According to BEEF-vdW, the (001) surface plane of MoRh<sub>2</sub> intermetallic [Pnma] (d<sub>slab</sub> = 8.2 Å) has a density of states within about 0.2 eV of the Fermi energy of 0.836 states/eV per atom.
At the HISS level, Ba<sub>3</sub>Pd<sub>2</sub>Cu<sub>2</sub> intermetallic [C2/m] shows a density of states within about 0.2 eV of the Fermi energy of 0.341 states/eV per atom.
At the PBEsol level, the (10-10) surface of Zr3NiCu2Al3 [P-62m] (22.5 Å film) shows a density of states within about 0.2 eV of the Fermi energy of 0.643 states/eV per atom.
At the HISS level, the (100) surface of CaAu2Zn5 [Immm] (9.5 Å film) shows a density of states within about 0.2 eV of the Fermi energy of 0.382 states/eV per atom.
At the HSE12s level, the (001) surface plane of tantalum niobium carbide (Ta<sub>4</sub>NbC<sub>5</sub>) [I4/m] (d<sub>slab</sub> = 6.7 Å) shows a density of states within about 0.2 eV of the Fermi energy of 0.270 states/eV per atom.
According to PBEsol, a (110) slab of YAu<sub>2</sub>In intermetallic (thickness of about 7 Å, with substitution of the outermost Au by Hg) (remark: doubtful) has a density of states within about 0.2 eV of the Fermi energy of 0.764 states/eV per atom.
At the vdW-DF3-opt2 level, the (110) surface plane of Sc<sub>2</sub>PdAg intermetallic [Fm-3m] (d<sub>slab</sub> = 4.7 Å) shows a density of states within about 0.2 eV of the Fermi energy of 1.028 states/eV per atom.
At the PBEsol level, the (10-10) surface of ZrNi3Ge2 [P63/mmc] (3.4 Å film) shows a density of states within about 0.2 eV of the Fermi energy of 0.882 states/eV per atom.
According to r²SCAN+SOC, the (100) surface plane of strontium palladium silicide (SrPd<sub>2</sub>Si<sub>2</sub>) [I4/mmm] (d<sub>slab</sub> = 10.7 Å) has a density of states within about 0.2 eV of the Fermi energy of 0.512 states/eV per atom.
According to r²SCAN+D3(BJ), the (100) surface of Ti2Ag [I4/mmm] (7.3 Å film) has a density of states within about 0.2 eV of the Fermi energy of 1.182 states/eV per atom.
At the HISS level, the (110) surface of Hf4MnRh3 [P4/mmm] (6.8 Å film) shows a density of states within about 0.2 eV of the Fermi energy of 0.425 states/eV per atom, a spin polarisation near the Fermi level of -1.20 % and a largest local spin magnetic moment μ<sub>spin</sub> of 3.916 μB.
At the MGGAC level, calcium gold germanide (Ca<sub>4</sub>Au<sub>2</sub>Ge) [R-3m] shows a density of states within about 0.2 eV of the Fermi energy of 0.261 states/eV per atom.
At the r²SCAN+SOC level, the (001) surface plane of niobium germanide (NbGe) [P2<sub>1</sub>3] (d<sub>slab</sub> = 7.6 Å) shows a density of states within about 0.2 eV of the Fermi energy of 0.566 states/eV per atom.
At the PBEsol level, the (10-10) surface plane of hafnium copper arsenide (Hf<sub>6</sub>CuAs<sub>2</sub>) [P-62m] (d<sub>slab</sub> = 12.7 Å) shows a density of states within about 0.2 eV of the Fermi energy of 0.907 states/eV per atom.
At the BEEF-vdW level, a (10-10) slab of Fe<sub>3</sub>Ga intermetallic (thickness of about 13 Å, with substitution of the outermost Fe by Ti) (remark: doubtful) shows a density of states within about 0.2 eV of the Fermi energy of 0.778 states/eV per atom, a spin polarisation near the Fermi level of -36.99 % and a largest local spin magnetic moment μ<sub>spin</sub> of 2.209 μB.
According to HSE06, a (111) film of Pt (about 9 Å thick) has a density of states within about 0.2 eV of the Fermi energy of 1.198 states/eV per atom.
At the HSE06 level, the (001) surface of Ti5Nb2 [C2/c] (5.4 Å film) (remark: doubtful: the cells may differ in a second way, such as a distortion that only some of them made, so their differences needn't come from the stated change) shows a density of states within about 0.2 eV of the Fermi energy of 0.794 states/eV per atom.
At the PBEsol level, the (100) surface of Ag3SiTe4 [I-42m] (6.2 Å film) shows a density of states within about 0.2 eV of the Fermi energy of 0.616 states/eV per atom.
According to LDA, the (100) surface plane of platinum nickel silicide (PtNiSi) [P4/nmm] (d<sub>slab</sub> = 12.4 Å) has a density of states within about 0.2 eV of the Fermi energy of 0.325 states/eV per atom.
According to PBEsol, TiCuGeSi(100) [P4/nmm] (d<sub>slab</sub> = 9.0 Å) has a density of states within about 0.2 eV of the Fermi energy of 0.640 states/eV per atom.
According to HSE06, the (100) surface plane of Nb<sub>4</sub>W<sub>5</sub> intermetallic [I4/mmm] (d<sub>slab</sub> = 9.6 Å) (remark: doubtful) has a density of states within about 0.2 eV of the Fermi energy of 0.691 states/eV per atom.
At the HSE06 level, a (010) film of VMo3 (about 9 Å thick ({110} on the underlying cubic axes)) (remark: doubtful) shows a density of states within about 0.2 eV of the Fermi energy of 0.574 states/eV per atom.
According to r²SCAN+SOC, the (001) surface of Au5Cu2 [C2/c] (3.6 Å film) has a density of states within about 0.2 eV of the Fermi energy of 0.364 states/eV per atom.
At the HSE06 level, La2PdGa [P4/mmm] (remark: doubtful) shows a density of states within about 0.2 eV of the Fermi energy of 0.465 states/eV per atom.